{"compound": "cubic boron monoarsenide", "space_group": "F-43m", "system": "P_B", "method": "HSE", "(2+/1+) charge transition level above the VBM [eV]": 0.94, "(2+/1+) charge transition level below the CBM [eV]": 0.89, "(1+/0) charge transition level above the VBM [eV]": 1.35, "(1+/0) charge transition level below the CBM [eV]": 0.48}
{"compound": "diamond (carbon)", "system": "N_i", "method": "DD-RSH-CAM", "remark": "a lower state may be missing; this method missed its lab check", "(1+/0) charge transition level above the VBM [eV]": 0.90, "(1+/0) charge transition level below the CBM [eV]": 4.66, "(0/1−) charge transition level above the VBM [eV]": 4.13, "(0/1−) charge transition level below the CBM [eV]": 1.43}
{"compound": "3C-SiC", "space_group": "F-43m", "system": "Cu on C's site", "method": "HSE", "remark": "less sure for a partly filled d or f shell; a charge may not be stable; this method missed its lab check", "(3+/2+) charge transition level above the VBM [eV]": 1.19, "(3+/2+) charge transition level below the CBM [eV]": 1.04}
{"compound": "bixbyite In2O3", "space_group": "Ia-3", "system": "interstitial Fe", "method": "r²SCAN with HSE06 band edges", "remark": "a lower state may be missing; less sure for a partly filled d or f shell; an unsure finite-size correction; the host's gap may be too narrow", "(3+/2+) charge transition level above the VBM [eV]": 1.51, "(3+/2+) charge transition level below the CBM [eV]": 1.09}
{"compound": "an adatom of Mo on free-standing monolayer h-BN", "method": "r²SCAN+rVV10 + SOC", "remark": "the electrons may not be bound; such values missed their lab check", "(0/1−) charge transition level above the VBM [eV]": 5.23, "charge-state transition energy E(0/-1) on the absolute vacuum scale [eV]": -0.81}
{"compound": "m-hafnium(IV) oxide", "system": "Hf_i, net spin 0 μB at charge 0 and 1 μB at charge -1", "method": "HSE", "(0/1−) charge transition level above the VBM [eV]": 5.20, "(0/1−) charge transition level below the CBM [eV]": 0.52}
{"compound": "free-standing single layer of 1T-ZrSe2 with one adsorbed aluminum atom", "method": "HSE", "remark": "a shallow level, mostly set by the cell's size; depends on the cell's size; such values missed their lab check", "(1+/0) charge transition level above the VBM [eV]": 1.00, "(1+/0) charge transition level below the CBM [eV]": 0.21, "charge-state transition energy E(+1/0) on the absolute vacuum scale [eV]": -5.18}
{"compound": "free-standing InSe monolayer with an Ni adatom", "method": "dielectric-dependent range-separated hybrid r²SCAN", "remark": "the same atoms are lower as another defect; such values missed their lab check", "(1+/0) charge transition level above the VBM [eV]": 2.13, "(1+/0) charge transition level below the CBM [eV]": 1.05, "charge-state transition energy E(+1/0) on the absolute vacuum scale [eV]": -4.82, "(0/1−) charge transition level above the VBM [eV]": 2.50, "(0/1−) charge transition level below the CBM [eV]": 0.68, "charge-state transition energy E(0/-1) on the absolute vacuum scale [eV]": -4.45}